Simulation summary

We ran DFT-HSE06 on a lanthanum atom occupying a barium lattice site in BaPtZn (#194) (substitution level 1/8) and found that its substitution energy is -0.4 eV.

When ZnMoN2 (#186) is calculated with PBEsol+DMFT, the largest lasting moment of a d shell in the paramagnet is 0.000 μB and the largest instantaneous moment of a d shell is 1.658 μB.

We ran PBEsol+DMFT on NiIn2GeO6 (#146) and found that its largest lasting moment of a d shell in the paramagnet is 1.884 μB and its largest instantaneous moment of a d shell is 1.916 μB.

When the (1 0 0) SrPd2InSn surface (#129) (4.7-Å-thick slab) is calculated with DFT-HSE06, the work function is 3.1 eV.

We ran DFT-r2SCAN on a neutral Al vacancy in TiFe2Al (Fm-3m) (32-atom cell) and found that its density of states within about 0.4 eV of the Fermi level is 0.576 states/eV per atom, its spin polarisation near the Fermi level is -44.44 %, its net spin moment of the cell is 11.18 μB and its largest spin moment on one atom is 1.986 μB.

When a neutral H interstitial in Ca6RuO8 (I4/mmm) (30-atom cell) is calculated with DFT-PBEsol, the largest shift of a host atom is 0.469 Å.

When BiLaO3 (#161) is calculated with HSE06+BSE (remark: doubtful), the binding energy of the lowest direct exciton is 0.413 eV, the energy of the lowest bright exciton is 4.188 eV and the refractive index at 589 nm with excitons is 2.392.

We ran DFT-HSE06 on MgCd2SSe2 (#36) and found that its theoretical band gap is 2.4 eV.

We ran DFT (LDA) on the (10-10) surface of NiCu (P63/mmc) (4.3 Å film) and found that its density of states within about 0.2 eV of the Fermi level is 1.227 states/eV per atom, its spin polarisation near the Fermi level is -52.49 % and its largest spin moment on one atom is 0.406 μB.

We ran DFT-PBEsol on BaCuSi (P213) and found that its density of states within about 0.4 eV of the Fermi level is 0.559 states/eV per atom, its shear modulus (Hill average) is 24.74 GPa, its Young's modulus (Hill average) is 64.89 GPa, its elastic constant C11 is 85.32 GPa, its elastic constant C12 is 43.48 GPa and its elastic constant C44 is 27.67 GPa.

We ran DFT-r2SCAN on Ti3As (I-4) and found that its lattice constant a is 10.16 Å and its lattice constant c is 5.073 Å.

When the (1 0 0) AlB2As3 surface (#119) (5.3-Å-thick slab) is calculated with DFT-HSE06 (remark: doubtful: it includes the strain energy of another functional's geometry), the surface energy is 1.2 J/m2.

We ran DFT-PBEsol on the (100) surface of Ge2Si (Cmc21) (11.8 Å film, hydrogen-capped) and found that its ionization potential is 4.4 eV.

When a boron atom occupying a germanium lattice site in half-Heusler ZrNiGe (substitution level 1/8) is calculated with DFT-r2SCAN, the substitution energy is 3.0 eV.

We ran DFT-PBEsol on a manganese atom occupying a titanium lattice site in h-TiAl2 (substitution level 1/12) and found that its substitution energy is 1.2 eV.

When a neutral Ti vacancy in Ti2W2N3 (I4/mmm) (35-atom cell) is calculated with DFT-HSE06, the density of states within about 0.4 eV of the Fermi level is 0.297 states/eV per atom.

When TiRh2 (#65) is calculated with PET-OMAD-S (machine-learned potential), the volume is 14 Å³/atom.

We ran DFT-r2SCAN on YScAl4N6 (Pm) and found that its theoretical band gap is 1.8 eV.

When CuCdHgAlS4 (#82) is calculated with SCAN, the electron effective mass is 0.15 m_e.

When Zr5SeO7 (#160) is calculated with DFT-r2SCAN, the formation energy is -3.0 eV/atom.

When a (110)-cut slab of Zr3Te (with a thickness of about 10 Å) is calculated with HISS, the work function is 3.8 eV.

When the (10-10) TiMoSi surface (#189) (17.8-Å-thick slab) is calculated with HSE12s (remark: doubtful: it includes the strain energy of another functional's geometry), the surface energy is 2.6 J/m2.

When the (0 0 1) TiTaMo2 surface (#63) (6.7-Å-thick slab) is calculated with r2SCAN+SOC (remark: doubtful: it includes the strain energy of another functional's geometry), the surface energy is 2.6 J/m2.

We ran evGW0@r2SCAN on Ge2TiSiO8 (#47) and found that its theoretical band gap is 4.0 eV.